Computed values

Within HSE, a N substitutional on O neighboring a Cu substitutional on Zn in wurtzite ZnO (charge 0, spin 1, about C1 symmetry, nucleus: O with 3 Zn at 1.96 to 1.97 Å and 1 Cu at 2.02 Å, 2.02 Å from the atom with the most spin, mean of 2 alike) is found to have a p-projected spin magnetization within the atom's PAW sphere of 0.045 electrons.

SiI<sub>3</sub> on Co/Si-terminated CoSi(100) with 7.7 preadsorbed O atoms/nm² (1.17 nm² cell) was studied in optB88-vdW//rev-vdW-DF2 (remark: the same calculation in rev-vdW-DF2 missed its lab check on clean surfaces; the surface itself rearranges; the layer rearranges into a lower form than its reference; an adsorbed state may be short-lived; the layer has a lower arrangement that the search missed), where its weakening of adsorption relative to the clean surface (positive if weaker) equals 0.60 eV.

Within r²SCAN-D4//ωB97X-D3(BJ), the gas-phase reaction e + SbO(OH)<sub>2</sub> → Sb(OH)<sub>2</sub> + O⁺ + 2e (remark: not checked against measurements) is found to have a thermodynamic energy threshold E<sub>thr</sub> at 0 K of 17.11 eV.

Within GGA-PBEsol, Zr on W's site in W (Im-3m) (remark: this method missed its lab check) is found to have an elastic dipole P, with P<sub>ij</sub> = P δ<sub>ij</sub> (positive for expansion of the host) of 7.8 eV.

an interstitial H2 molecule in amorphous InGaZnO4 of low density (4.75 g/cm³) (mean over sites beside voids) was studied in HSE06 (relaxed in HSE06) (remark: a learned potential made the glass; not checked against measurements), where its lowest single-step barrier for H<sub>2</sub> → M–H + OH (q = 0) equals 0.37 eV.

HfO<sub>2</sub> (polar orthorhombic, Pca2_1) with Zr on 50% of cation sites, dopants filling adjacent cation planes in turn, the planes perpendicular to the orthorhombic c axis of the polar phase (stress-free, Hf16Zr16O64 cell, single domain, axis 1 the long one and 3 along the polarization as counted from fluorite) was studied in r²SCAN+rVV10 (remark: not checked against measurements), where its elastic constant C<sub>44</sub> equals 93 GPa, its elastic constant C<sub>55</sub> equals 95 GPa and its elastic constant C<sub>66</sub> equals 135 GPa.

The recoil ejection of N from the surface of bare TiN(100) (kick 25° from the outward normal at a random open azimuth to the N atom, which has 5 N-Ti bonds to the surface and is outermost, 0.71 nm² cell at 0 K, one trajectory after a recoil of 11.89 eV) was studied in r²SCAN molecular dynamics, where its local magnetic moment in the atomic spheres of the N at 5.01 fs equals 0.00 μB, its local magnetic moment in the atomic spheres of the N at 9.64 fs equals 0.00 μB, its local magnetic moment in the atomic spheres of the N at 14.8 fs equals 0.00 μB, its local magnetic moment in the atomic spheres of the N at 21.84 fs equals 0.98 μB, its local magnetic moment in the atomic spheres of the N at 30.16 fs equals 1.37 μB and its local magnetic moment in the atomic spheres of the N at 41.08 fs equals 1.58 μB.

Interstitial H next to interstitial H in HfO2 (Pca21) (charge +1, spin 1/2, about C1 symmetry, nucleus: Hf with 7 O at 2.05 to 2.22 Å, 4.63 Å from the atom with the most spin) was studied in HSE (remark: this charge is never the stable one; the electron may be partly the host's own), where its Voronoi atomic spin population ρ equals 0.013 electrons, its integrated s spin density inside the atomic PAW sphere equals 0.001 electrons, its p-projected spin magnetization within the atom's PAW sphere equals 0.001 electrons and its d-orbital spin population in the atom's PAW sphere equals 0.011 electrons.

Within HISS, V_O defect in the interface region of Al<sub>2</sub>O<sub>3</sub> on Al<sub>0.25</sub>Ga<sub>0.75</sub>N(0001) (1.1 Å into the amorphous Al2O3 from interface 2, the N face, (000-1), of Al0.25Ga0.75N against Al2O3, at a site bonded to 3 Al) (remark: one site in one model; the defect moves or rebonds away from this site; not converged with the cell's size; the same calculation in HSE06 missed its lab check) is found to have a spacing of the (q/q−1) and (q+1/q) charge transition levels, U_eff = ε(q/q−1) − ε(q+1/q), at q = -1 of 0.36 eV.

a free-standing ZrO<sub>2</sub> slab (parent phase: monoclinic P21/c, orientation: (-101), cation layers: 8) (with 5 H2O taken up on each face per 35 Å² cell) was studied in r²SCAN+rVV10 (remark: not checked against measurements), where its Δd_1,2/d<sub>bulk</sub> (cation layers counted from the surface, average of both surfaces) equals -4.2 %, its Δd_2,3/d<sub>bulk</sub> (cation layers counted from the surface, average of both surfaces) equals 1.3 %, its Δd_3,4/d<sub>bulk</sub> (cation layers counted from the surface, average of both surfaces) equals 0.2 % and its Δd_4,5/d<sub>bulk</sub> (cation layers counted from the surface, average of both surfaces) equals -0.2 %.

A Mg substitutional on Si neighboring a B substitutional on Si in low quartz (SiO<sub>2</sub>) (charge 0, spin 1/2, about C1 symmetry, nucleus: B with 3 O at 1.35 to 1.38 Å, part of the defect, 3.04 Å from the atom with the most spin) was studied in DD-PBE0 on HSE06 geometries, where its isotropic ¹¹B hyperfine coupling constant equals -0.07 MHz, its dipolar hyperfine coupling T of ¹¹B (A∥ = a<sub>iso</sub> + 2T) equals 0.73 MHz, its e²qQ/h for ¹¹B equals 3.48 MHz and its Voronoi atomic spin population ρ equals 0.000 electrons.

Within r²SCAN+rVV10//rev-vdW-DF2, CH<sub>3</sub>NCH* + O* → CH<sub>3</sub>NC* + OH* on Cu(111) (remark: the same calculation in rev-vdW-DF2 missed its lab check) is found to have a barrier height from the separately adsorbed reactants of 0.85 eV.

Within r²SCAN molecular dynamics, a knocked-on arsenic atom in GaAs (F-43m, #216) (bonded to 4 Ga, 144-atom cell at 0 K, kicked about 3° off [100], 52° from pointing at a bonded neighbour, on a line that passes 1.9 Å from the Ga atom 4.3 Å ahead) is found to have a peak kinetic energy of any non-PKA atom (6.91 eV recoil) of 0.8 eV, a peak kinetic energy of any non-PKA atom (9.95 eV recoil) of 1.4 eV, a peak kinetic energy of any non-PKA atom (11.9 eV recoil) of 1.6 eV, a peak kinetic energy of any non-PKA atom (13.1 eV recoil) of 0.9 eV and a peak kinetic energy of any non-PKA atom (14.3 eV recoil) of 0.9 eV.

Mo(NH3)Cp adsorbed on Mo/N-terminated β-Mo2N(001) was studied in optB88-vdW//rev-vdW-DF2 (remark: the same calculation in rev-vdW-DF2 missed its lab check), where its E<sub>form</sub> using solid Mo and CH<sub>4</sub>, NH<sub>3</sub> and H<sub>2</sub> gases as references equals 4.44 eV.

Within RPBE//r²SCAN+rVV10, the etch step (*Si)2SiBr2 + F(g) → (*Si)SiBr2F + *Si• (F• breaking the Si-Si back bond; once the site has reacted with 1 Br2) on (2×1)-reconstructed Si(100) carrying one Br on every dimer atom (1.18 nm² cell) (remark: not checked against measurements; includes the strain of a crowded layer; its electronic state is in doubt; one ligand starts as a bridge to another atom; other bonds change too) is found to have a reaction energy from the separated reactants to the product of -3.32 eV.

H2S adsorbed on β-Si3N4(10-10) with 4.5 NH2 and 4.5 NH per nm² (coverage 0.76 per nm², intact) was studied in r²SCAN+rVV10, where its net Bader charge of the adsorbate equals -0.04 e and its ΔE<sub>vac</sub> on adsorption equals 0.29 eV.

the gas-phase reaction Rh(OAc)3 + H2 → RhH(OAc)2 + AcOH was studied in transition-state theory on PBE0-D3(BJ) (remark: not checked against measurements; oxidative addition wasn't searched), where its log10 of the rate per molecule in s⁻¹ at a co-reactant partial pressure of 100 Pa and 200 °C equals -3.0, its log10 of the rate per molecule in s⁻¹ at a co-reactant partial pressure of 100 Pa and 300 °C equals -1.7 and its log10 of the rate per molecule in s⁻¹ at a co-reactant partial pressure of 100 Pa and 400 °C equals -0.7.

Within r²SCAN, a N interstitial neighboring an interstitial H atom in wurtzite GaN (P6<sub>3</sub>mc, #186) (charge +1, C1 symmetry, local vibrational mode: the 6th highest of 7, in a phonon gap) is found to have a polar angle θ of the displacement relative to c (defect N) of 56 degrees.

The close-packed B-type step (triangular microfacet) on the (111) surface of NiSi<sub>2</sub> (fluorite structure, unreconstructed, terrace ending in a whole Si-Ni-Si layer, one layer high, from the vicinal (221) surface with terraces 11.0 Å wide, third lowest-energy edge termination in PBEsol at midway chemical potentials, whose least coordinated atom is Si with 4 neighbours, with 1 more Si atom per period than the crystal and its terraces would have) was studied in GGA-PBEsol, where its E<sub>step</sub>(unrelaxed) − E<sub>step</sub>(relaxed) per step period equals 310 meV, its total coordination deficit per step period relative to the terraces (r<sub>cut</sub> = 2.80 Å) equals 3.33, its translational period parallel to the ledge equals 3.81 Å and its height difference between adjacent terraces equals 3.11 Å.

The reaction Cl(g) → Cl(surface) on initially bare NiSi(010) surface (Pnma, shortest axis b) at an adsorbed Cl coverage of 10.6 nm⁻² (1.13 nm² cell) was studied in rev-vdW-DF2//r²SCAN+rVV10 (remark: not checked against measurements; a rebuilt layer, which a real surface needn't reach; the starting surface has a lower form), where its mean energy change of the reaction on going from zero to this coverage equals -3.27 eV.

Within binary-encounter-Bethe (BEB) theory on Hartree-Fock orbitals with an ωB97M-V threshold, gaseous CoCp(NH3) (name: ammine(cyclopentadienyl)cobalt) (remark: not checked against measurements; Hartree-Fock's electronic state may differ from DFT's) is found to have a total electron ionization cross section at 50 eV of 15.6 Å², a total electron ionization cross section at 70 eV of 16.6 Å², a total electron ionization cross section at 100 eV of 16.3 Å², a total electron ionization cross section at 200 eV of 13.3 Å², a total electron ionization cross section at 500 eV of 8.14 Å² and a total electron ionization cross section at 1000 eV of 5.04 Å².

the reaction CH3NHCHCH2* → CH3NHCCH2* + H* on Co(0001) was studied in harmonic transition-state theory on RPBE//rev-vdW-DF2, where its log₁₀ of the forward rate constant k<sub>f</sub> (s⁻¹) at 200 °C equals 8.7, its log₁₀ of the forward rate constant k<sub>f</sub> (s⁻¹) at 300 °C equals 9.6, its log₁₀ of the forward rate constant k<sub>f</sub> (s⁻¹) at 400 °C equals 10.2, its log10(k<sub>rev</sub>/s⁻¹) at 300 °C, per site at unit coverages equals 8.4 and its log10 of the reaction probability per incident gas molecule at 300 °C equals -8.1.

the polar dissociation of an isolated SeCl<sub>4</sub> molecule to SeCl<sub>3</sub>⁺ and Cl⁻ by electron impact was studied in r²SCAN-D4//ωB97X-D3(BJ) (remark: not checked against measurements), where its thermodynamic energy threshold E<sub>thr</sub> at 0 K equals 6.56 eV.

a free-standing (010) film of 7 cation layers cut from monoclinic (P21/c) Hf0.5Zr0.5O2 (Hf and Zr in alternate planes, bare) was studied in HSE06 on r²SCAN+rVV10 geometries (remark: not checked against measurements; the k-mesh can miss a band edge), where its mean electron affinity χ of the two faces, referenced to the bulk conduction band minimum equals 3.55 eV.